First-principles data

Ag2BeGeS4 (I-4)
functional: PBEsol
directionally averaged long-wavelength refractive index: 2.801

Ge2SiN4 (Imma)
functional: PBE0
calculated band gap Eg: 4.41 eV